Simulation summary

Ga dangling bond (backed by three N) with added SH near the interface of Al2SiO5 on GaN(0001), 0.8 Å into the GaN from interface 1, the Ga face, (0001), of GaN against Al2SiO5 by HSE06 (remark: one site in one model; the site was built around H, so may be tight; a lower structure may be missing; the passivant also bonds to other atoms; includes a wider rearrangement of the stack; its depth differs with its charge; not checked against measurements) => energy released on binding a free SH radical, EF at the VBM of GaN 1.78 eV, SH-radical binding energy, positive if bound, Fermi level at the gap center of GaN 0.17 eV